[r2SCAN+rVV10 with HSE06 band edges] Fm-3m Rb2O(110) on a P3_221 SiO2(01-11) substrate, lattice match 4: hole barrier from the film into the substrate = 2.64 eV, electron barrier from the substrate into the film = -2.47 eV
[r2SCAN+rVV10 with HSE06 band edges] Pnma Ca2GeO4(101) on a F-43m InSb(100) substrate: hole barrier from the film into the substrate = -3.61 eV, electron barrier from the substrate into the film = 1.75 eV